Calculations on the etch step (*Si)2(*SiF)SiF → the surface without it + SiF2(g) (SiF2 leaving, with its neighbour's F; doped with P; P in place of a subsurface Si, two bonds from the site) on (2×1) Si(100) with one fluorine atom chemisorbed on each atom of the surface dimers (periodic slab with a lateral area of 1.18 nm²) with HSE06-D3(BJ)//r2SCAN+rVV10 (remark: for the first to leave a perfect terrace; for very heavy doping, and the dopant's effect is uncertain by about 0.1 eV; its electronic state is in doubt; its k-points omit Γ, so the gap may be too wide) yield a theoretical gap of the thin slab with its surface states (after the step, with any gaseous product gone) of 0.43 eV, a highest occupied level of the slab (after the step, with any gaseous product gone, relative to vacuum) of -5.98 eV and a lowest unoccupied level of the slab (after the step, with any gaseous product gone, relative to vacuum) of -5.55 eV.
With RPBE//r2SCAN+rVV10, we obtain for the reaction OH* + HCOOH → O2CH* + H2O (surface group's replacement) on a-InGaZnO4 (6.9 OH/nm²) (periodic cell with a 1.16 nm² cross section) (remark: not checked against measurements; one patch of a glass that a learned potential made) a reaction energy (from the separated reactants to the separated products) of -0.33 eV, a reaction energy (from the separated reactants to the adsorbed products, before desorption) of -0.21 eV and a desorption energy of the gaseous product of -0.12 eV.
With r2SCAN+rVV10, we obtain for Ca adatom on freestanding 1H-MoS2 (monolayer) with one Mo atom substituted by Re (remark: not checked against measurements) a barrier to pass through the sheet from where it lands of 5.77 eV.
With r2SCAN+rVV10, we obtain for the reaction O-H* + O-TiI3* → (O)2TiI2* + HI (later ligand exchange; following O-H* + TiI4 → O-TiI3* + HI; the grafted Ti is bonded to one O and one OH of the surface) on hydroxylated anatase TiO2(001) (4.7 terminal OH nm⁻²) (1.28 nm² slab cell) a zero-point correction to the activation barrier of -0.08 eV and a zero-point correction to the reaction energy (to the separated products) of -0.16 eV.
Calculations on the reaction Ni(iPr-amd)2(g) + 3 Al(C2H5)3(g) → NiAl(s) + 2 Al(iPr-amd)(C2H5)2(g) + 5 C2H4(g) + 5/2 H2(g) (iPr-amd: N,N'-diisopropylacetamidinate) with RPBE//rev-vdW-DF2 (remark: this method missed its lab check, putting depositions too far uphill) yield an electronic reaction energy of -1.43 eV, a reaction free energy with each gas at 1 bar (200 °C) of -5.40 eV, a reaction free energy with each gas at 1 bar (300 °C) of -6.08 eV and a reaction free energy with each gas at 1 bar (400 °C) of -6.76 eV.
Calculations on wurtzite GaN alloyed with Li and Ti at 12.5% and 25% of the cation sites, respectively (σ = 0, Ga30Ti12Li6N48 SQS (one configuration), homogeneous P reversal, wurtzite → h-BN-like → inverted wurtzite) with DFT-PBEsol (remark: the same calculation in r2SCAN+rVV10 missed its lab check; real films switch at far lower fields) yield an intrinsic coercive field from the path's steepest slope (forward) of 14.1 MV/cm and an intrinsic coercive field from the path's steepest slope (backward) of 16.2 MV/cm.
With DFT-r2SCAN, we obtain for C-substituted AlAs (F-43m, 1.56% C occupancy on the As site, 3.4×10²⁰ cm⁻³) (periodic dopants in charge state q = 0, undoped lattice parameters from r2SCAN, w/o SOC) (remark: not checked against measurements) a Fermi level below the valence band edge of 0.085 eV and a Fermi level below the conduction band edge of 1.877 eV.
Calculations on the Nb(Hf)–Mg(Hf) center in monoclinic HfO2 (P2_1/c, no. 14) (charge -2, spin 1/2, about C1 symmetry, nucleus: Hf with 7 O at 1.99 to 2.28 Å, 3.38 Å from the atom with the most spin) with DD-PBE0 on HSE06 geometries yield a net spin on the atom (in its Voronoi cell) of 0.009 electrons.
With rev-vdW-DF2//r2SCAN+rVV10, we obtain for the reaction 1/2 F2(g) → F(surface) on Rh(100) surface carrying 13.9 adsorbed fluorine atoms per nm², with no termination before adsorption (lateral cell area of 1.15 nm²) (remark: r2SCAN+rVV10 missed its lab check) a mean reaction energy (from zero up to this coverage) of -2.48 eV and a mean reaction energy (from 10.5 per nm² up to this coverage) of -2.01 eV.
Calculations on the surface reaction CH3CHCHC_ads → CH3CCHC_ads + H_ads on single-crystal Ir(100) with r2SCAN+rVV10//rev-vdW-DF2 (remark: not checked against measurements) yield a reaction energy (each species adsorbed separately) of -0.26 eV.
With HSE06-D3(BJ)//r2SCAN+rVV10, we obtain for the ligand transfer F* + HI → I* + HF, which hands I to a top Ga atom (originally bonded to 5 F) on five-coordinate site of GaF3(01-12) (lateral cell area of 2.01 nm²) (remark: r2SCAN+rVV10 missed its lab check on barriers; a barrierless path may exist; a lower path may exist; the product has a lower form; the saddle may be that of another motion) an overall barrier (largest rise from any state to a later one, desorption included) of 1.33 eV.
Calculations on a metal with a share of the trapped electrons at an O vacancy (charge 0) in amorphous In-Ga oxide (In:Ga = 1:2) with LAK ΔSCF on r2SCAN geometries (remark: not checked against measurements; a learned potential made the glass; some sites may ionize in a larger cell; some sites include a lasting rearrangement of the glass) yield a core-level In 3d binding-energy shift (relative to its element's mean in the defect-free film, mean over the 5 sites where it's bonded to 5 O) of -0.33 eV.
Calculations on an interstitial N atom beneath the Pt(111) surface (nitrogen overlayer of 10.6 atoms/nm² (5 per cell), most loosely bound atom at its most stable interstitial site within a depth of 2.15 Å, others left adsorbed) with rev-vdW-DF2 yield a largest displacement of a host atom (in the cell, from all its N atoms together) of 0.77 Å and a strain energy of the host lattice (in the cell, from all its N atoms together) of 2.12 eV.
With B3LYP-D4/C-PCM, we obtain for water-induced Si–O bond rupture facilitated by aqueous NH3 in the organosilicate low-k model compound Si(CH3)2(OH)-OSi(OH)3 (with 3 extra explicit water molecules and 1 M etchant, via an associative route) (remark: this method missed its lab check) a Gibbs energy rise at 25 °C (between the two points that set ωB97M-V's barrier) of 87.7 kJ/mol.
With DD-r2SCAN, we obtain for B on Si's site next to Ge on Si's site in α-quartz SiO2 (P3221) (net spin 1 μB at charge 0 and 0 μB at charge -1) (remark: such values missed their lab check) a relaxation energy (charge 0, from the geometry of charge -1) of 1.75 eV and a relaxation energy (charge -1, from the geometry of charge 0) of 2.52 eV.
With DFT-r2SCAN, we obtain for monoclinic ZrO2, space group P21/c, doped with gallium (6.25% of cation sites) and containing 1.56% compensating oxygen vacancies (epitaxial constraint: polar phase (001), biaxial strain -1%, orientation of lowest energy for this phase, 1 SQS, Zr30Ga2O63) (remark: not checked against measurements) an energy relative to the polar Pca21 film of -33.5 meV per formula unit.